First-principles data

When α-Na2PtO3 is calculated with r2SCAN, the ratio of bulk to shear moduli (K/G) is 1.82, the vl is 5.17 km s⁻¹, the shear sound velocity is 2.91 km s⁻¹, the vm is 3.24 km s⁻¹, the Debye temperature is 431 K and the minimum lattice thermal conductivity is 1.2 W/m·K.
We ran r2SCAN on ZnZr2Se4 (No. 227) and found that its number of electrons in occupied 3d states per Zn atom is 10, its Zn 3d-band center vs. EF (occupied states) is -8.33 eV, its number of electrons in occupied 4d states per Zr atom is 2.9, its number of electrons in occupied 4p states per Se atom is 4.7 and its Se 4p-band center vs. EF (occupied states) is -4.24 eV.
When Sc2Pt2Ga3Sn (Cm) is calculated with r2SCAN, the DOS at the Fermi level is 0.25 per eV per atom.
We ran HSE06 on Rb2TaBr5Cl (No. 107) and found that its calculated lowest direct bandgap is 1.36 eV.
We ran r2SCAN on Bi3(Se2O5)(SeO3)3F (No. 4) and found that its average net Bader charge per Bi atom is 2.13 e, its average net Bader charge per Se atom is 2.08 e, its average net Bader charge per O atom is -1.15 e and its average net Bader charge per F atom is -0.77 e.
When Y12InGa6 (No. 204) is calculated with r2SCAN, the calculated band gap Eg is 0.00 eV.
We ran r2SCAN on K3GeO3(NH2) (No. 2) and found that its calculated band gap Eg is 3.97 eV.
We ran r²SCAN+rVV10 shifted to the HSE06 gap on FrLa2AgS4 (Cmcm) and found that its static refractive index n(0) is 2.34, its electronic contribution to the dielectric constant is 5.47, its 589 nm refractive index is 2.48, its long-wavelength birefringence is 0.068, its Δn at 589 nm is 0.089 and its direct optical absorption onset E_onset at 1 μm⁻¹ is 3.40 eV.